compound; symmetry; case; theory; remark; result
orthorhombic Ge2 Ni1 Ti1; Pmn21, no. 31; -; DFT (PBEsol); -; density of states within about 0.2 eV of the Fermi energy 0.426 states/eV per atom
rhombohedral Nb1 S1 Se1; R3m, no. 160; sheet, N = 2 layers; DFT (LDA); -; density of states within about 0.2 eV of the Fermi energy 0.899 states/eV per atom
Co1 Si2; -; (111) film, thickness ≈ 9 Å, Cu substituted for the outermost Si; DFT (PBEsol); -; density of states within about 0.2 eV of the Fermi energy 0.366 states/eV per atom
Si2 Ti1; -; (001) film, thickness ≈ 9 Å, Hf substituted for the outermost Ti; DFT (LDA); -; density of states within about 0.2 eV of the Fermi energy 0.594 states/eV per atom
B20 NiSi; P213; -; optB88-vdW; -; density of states within about 0.2 eV of the Fermi energy 0.324 states/eV per atom
trigonal Ni1 Si2; P-3m1, no. 164; (0001) surface plane, 10.6 Å thin film; revPBE; -; density of states within about 0.2 eV of the Fermi energy 0.469 states/eV per atom
bcc Li; -; (110) surface plane, 12.1 Å thin film; PBE+D3(BJ); -; density of states within about 0.2 eV of the Fermi energy 0.487 states/eV per atom
tetragonal Co1 Cu1 Mo1 Ni1; I-4m2, no. 119; -; AM05; -; "density of states within about 0.2 eV of the Fermi energy 0.803 states/eV per atom; average Fermi velocity 2.754 10⁵ m/s"
orthorhombic Ge2 Ni1 Pd1; Pmn21, no. 31; (100) surface plane, 5.3 Å thin film; DFT (PBEsol); -; density of states within about 0.2 eV of the Fermi energy 0.452 states/eV per atom
monoclinic Ge1 Si3 Ta1 Ti1; C2, no. 5; (100) surface plane, 8.5 Å thin film; DFT (PBE); -; density of states within about 0.2 eV of the Fermi energy 0.533 states/eV per atom
cubic Pd; Fm-3m, no. 225; (111) surface plane, 4.5 Å thin film; DFT (PBE); -; density of states within about 0.2 eV of the Fermi energy 2.340 states/eV per atom
VNbO4; I-4m2; (100) surface, 7.7 Å film; DFT (PBE); -; "density of states within about 0.2 eV of the Fermi energy 0.500 states/eV per atom; spin polarization near EF 88.14 %; largest local magnetic moment (spin contribution) 1.364 μ_B"
monoclinic Ir1 O4 W1; P21/c, no. 14; (001) surface plane, 10.4 Å thin film; DFT (LDA); doubtful; density of states within about 0.2 eV of the Fermi energy 0.291 states/eV per atom
Ta1 W1; -; (100) film, around 11 Å in thickness; DFT (r2SCAN); -; density of states within about 0.2 eV of the Fermi energy 0.882 states/eV per atom
tetragonal Co1 Cu2; I4/mmm, no. 139; (001) surface plane, 22.5 Å thin film; WC; -; "density of states within about 0.2 eV of the Fermi energy 0.875 states/eV per atom; spin polarization near EF -62.12 %; largest local magnetic moment (spin contribution) 1.658 μ_B"
TiTaW2; Cmm2; -; DFT (LDA); -; "density of states within about 0.2 eV of the Fermi energy 1.085 states/eV per atom; average Fermi velocity 3.849 10⁵ m/s; Hill-averaged shear modulus GH 77.68 GPa; Hill-averaged Young's modulus 209.8 GPa; ν (Hill average) 0.350; speed of sound (longitudinal, polycrystalline) 4.657 km s⁻¹"
TiWGe2Si2; F222; -; rev-vdW-DF2; -; density of states within about 0.2 eV of the Fermi energy 0.392 states/eV per atom
IrCu5; C2/m; (100) surface, 18.8 Å film; DFT (r2SCAN); -; density of states within about 0.2 eV of the Fermi energy 0.523 states/eV per atom
MoGeSi; I4mm; -; WC; -; density of states within about 0.2 eV of the Fermi energy 0.117 states/eV per atom
monoclinic ordered Sn0.5Ge0.5Se2; P2/m, no. 10; -; optB86b-vdW; doubtful; density of states within about 0.2 eV of the Fermi energy 0.154 states/eV per atom
Se1 Ti1; -; (001) film, thickness ≈ 9 Å, S substituted for the outermost Se; DFT (LDA); -; "density of states within about 0.2 eV of the Fermi energy 1.367 states/eV per atom; spin polarization near EF 6.29 %; largest local magnetic moment (spin contribution) 0.272 μ_B"
RuO2; I41/amd; -; DFT (PBEsol); -; density of states within about 0.2 eV of the Fermi energy 0.682 states/eV per atom
CoPd2Ni; Pmmm; -; DFT (r2SCAN); -; "density of states within about 0.2 eV of the Fermi energy 0.985 states/eV per atom; average Fermi velocity 3.198 10⁵ m/s; spin polarization near EF -72.75 %; largest local magnetic moment (spin contribution) 2.153 μ_B"
monoclinic ordered TiSi0.5Ge0.5; C2/m, no. 12; -; DFT (r2SCAN); -; density of states within about 0.2 eV of the Fermi energy 0.483 states/eV per atom
HfIr3; Pm-3m; (111) surface, 4.5 Å film; DFT (PBE); -; density of states within about 0.2 eV of the Fermi energy 0.780 states/eV per atom
rhombohedral ordered Ga0.5Al0.5P0.5Sb0.5; R3m, no. 160; -; WC; -; density of states within about 0.2 eV of the Fermi energy 0.041 states/eV per atom
cubic Au1 Cd1 Mg2; Fm-3m, no. 225; -; PBE+D3(BJ); -; "density of states within about 0.2 eV of the Fermi energy 0.268 states/eV per atom; average Fermi velocity 13.22 10⁵ m/s"
orthorhombic Ge2 Si4 W3; Fmm2, no. 42; -; DFT (PBE); -; density of states within about 0.2 eV of the Fermi energy 0.134 states/eV per atom
trigonal Cr1 Sb2 Ti1; P-3m1, no. 164; -; DFT (r2SCAN); doubtful; "density of states within about 0.2 eV of the Fermi energy 0.377 states/eV per atom; average Fermi velocity 2.797 10⁵ m/s; spin polarization near EF -18.66 %; largest local magnetic moment (spin contribution) 2.949 μ_B"
alpha-Mg; -; (10-10) surface plane, 11.0 Å thin film; DFT (PBEsol); -; density of states within about 0.2 eV of the Fermi energy 0.409 states/eV per atom
rhombohedral Bi; R-3m; (11-20) surface, 13.7 Å film; DFT (LDA); -; density of states within about 0.2 eV of the Fermi energy 0.311 states/eV per atom
2H-NbS2; -; -; optB88-vdW; -; density of states within about 0.2 eV of the Fermi energy 0.921 states/eV per atom